| Compound | Symmetry | Method | Density [g/cm³] | Mean distance to the nearest neighbour [Å] | Lattice constant a [Å] | Mean distance from the Sn site to its 6 nearest neighbours [Å] |
|---|---|---|---|---|---|---|
| SnHfSrBaO6 | No. 216 | DFT-PBE | 7.139 | 2.250 | 8.316 | 2.077 |